Computed values

CoNi2Cu (space group Pmm2) by SevenNet-0 (machine-learned potential) (remark: without LO-TO splitting) → highest zone-center phonon frequency 246 cm-1
Fe2AlB2 (space group Cmmm), (100) surface, 5.8 Å film by PBEsol → mean distance to the nearest neighbour 1.968 Å, distance between the film's outermost nuclei 4.354 Å, shortest distance between two atoms 1.744 Å
W<sub>2</sub>S<sub>3</sub>Te (space group No. 156), neutral vacant W site (next to 6 S), 24-atom supercell, referenced to the pure elements by rev-vdW-DF2 → formation energy 5.91 eV
rutile-type zirconium dioxide(001) surface, slab thickness = 8.1 Å by PBEsol → electron affinity 2.15 eV; vs expt.: ZrO2 (phase not stated): electron affinity 2.5 eV
beta-molybdenum diboride(11-20) surface, slab thickness = 6.0 Å by PBE → density of states within about 0.2 eV of the Fermi level 0.462 states/eV per atom
SnBiSbSe4 (space group R3m), sheet, 1 layer by LDA → formation energy -0.31 eV/atom
Li<sub>4</sub>PCl(11-20) surface (space group No. 166), slab thickness = 8.4 Å by PBE0@PBE → theoretical smallest direct gap 2.842 eV
zinc-blende GaBi (space group F-43m), (110) surface, 6.7 Å film by MACE-MPA-0 (machine-learned potential) → surface energy 0.28 J/m2
LaYTa<sub>2</sub>O<sub>8</sub> (space group No. 5), Mo on the Ta site (site 2 of 2), 1 out of 8 by B3LYP → theoretical gap between filled and empty levels 2.478 eV, net spin moment of the cell 1 μB, largest spin moment on one atom 0.461 μB
Ga<sub>4</sub>Se<sub>3</sub>S, Cd on the Ga site (site 4 of 4) in a sheet, 1 out of 16 by HSE06 (remark: doubtful) → electron affinity 5.40 eV
GeSb<sub>2</sub>SeTe<sub>3</sub> (space group No. 160), ultrathin sheet, 2L by rev-vdW-DF2 → mean distance to the nearest neighbour 2.951 Å, height between the outermost atoms 24.52 Å, mean spacing of the layers 13.72 Å
GaAl3N4 (space group Cm), neutral N vacancy (site 2 of 4), under -2.25% of biaxial strain in the (001) plane ({10-11} on the underlying hexagonal axes), 32-atom cell by PBEsol → mean outward shift of the defect site's first shell of neighbours -0.061 Å, largest shift of a host atom 0.208 Å
MnNi2Si (space group Fm-3m) by PBEsol → lattice constant a 5.621 Å
Si<sub>7</sub>C (space group No. 215), neutral C-on-Si antisite defect (next to 1 C), 32 atoms per supercell by optB88-vdW → density of states within about 0.4 eV of the Fermi level 0.071 states/eV per atom
TlBiSe2 (space group R-3m), (11-20) surface, 8.6 Å film by HSE03 → ionization energy 5.04 eV
Mn<sub>2</sub>AlSb(100) surface (space group No. 4), slab thickness = 9.9 Å by PBE → work function 4.26 eV